Computed values

Within HSEsol, SnSi2C3 in #44 is found to have a calculated maximum bandgap in the neighbourhood of the Fermi energy of 1.817 eV and a calculated HOMO-LUMO energy gap ΔE_HL of 1.817 eV.

Within HSE06@PBE, Ga2SeS in #156 is found to have a calculated band gap of 1.91 eV.